Q: What does r2SCAN on r2SCAN+rVV10 geometries give for a surface Ru atom (bonded to 9 Ru, and to Si of the adsorbate; level with the adsorbate-free surface's top heavy atom; one of 3 alike) beside intact adsorbed SiF2 on bare Ru(0001) (coverage 0.99 per nm²)?
A: The ground-state q_Bader(Ru) is -0.29 e, the Bader atomic charge q(Ru) in the core-hole final state, hole charge counted is -0.56 e and the spread of the Ru 3d5/2 initial-state shifts across like atoms (highest minus lowest) is 0.18 eV.

Task: estimate the r2SCAN on r2SCAN+rVV10 geometries result for a surface Ru atom (bonded to 6 Al and 4 Ru, and to C of the adsorbate; 0.1 Å above the adsorbate-free surface's top heavy atom; one of 2 alike) beside reacted Co(CO)3(NO) (split into C2CoNO3 (on Al and Ru) and CO (on Ru)) on bare RuAl(110) (coverage 1.00 per nm²) (remark: other products may be lower).
Answer: ground-state q_Bader(Ru) -1.27 e and Bader atomic charge q(Ru) in the core-hole final state, hole charge counted -1.23 e